Calculations on a chromium interstitial defect in MgSe4Zn3 [P-43m, cubic] (an ordered alloy) with DFT-r2SCAN yield a nearest-neighbor Cr-Se distance (charge state +2) of 2.68 Å and a nearest-neighbor Cr-Se distance (charge state +1) of 2.49 Å.